{"compound": "oxygen vacancy with incorporated nitrogen near the interface of amorphous SiO2 on amorphous InGaZnO4, model 2", "system": "at a depth of 0.5 Å in amorphous InGaZnO4 from interface 2", "method": "HSE06", "remark": "one site in one model; the glass itself may hold the carrier; includes a wider rearrangement of the stack; this method missed its lab check", "+3/+2 CTL referenced to the VBM of amorphous InGaZnO4 [eV]": 0.29}